Computed values

* RuTaS4 (P21/c): MACE-MPA-0 (machine-learned potential) energy of formation -0.50 eV/atom
* GeC (P-6m2): HSE06@PBE computed smallest direct gap 2.248 eV
* TaTiPb2O6 (I4/m): MACE-MPA-0 (machine-learned potential) (remark: without LO-TO splitting) top optical phonon 637 cm-1
* Zn3MgGeO6 (R3m): SevenNet-l3i5 (machine-learned potential) volume 11.7 Å³/atom
* Sn4SSe3 (Pm): vdW-DF-C09 mean electron mass 0.14 m_e
* NbW2MoS8 (P3m1), -1% biaxial strain in the (0001) plane: GFN1-xTB (tight binding) (remark: doubtful: it relaxed to a cell whose proportions differ from the given one's by over 8%) density of states within about 0.4 eV of the Fermi level 0.262 states/eV per atom, energy relative to the unstrained cell 2.068 meV/atom, mean in-plane stress, positive in tension -2.100 GPa
* NbZrPb2O6 (R3m): PBEsol density of states within about 0.2 eV of the Fermi level 0.374 states/eV per atom, energy relative to the P4/mmm structure -11.51 meV/atom
* M'-TaYO4, biaxially strained by -1% in the (010) plane: PBE (remark: doubtful: the result may have an error that comes from the set-up or the analysis) mean electron mass 1.79 m_e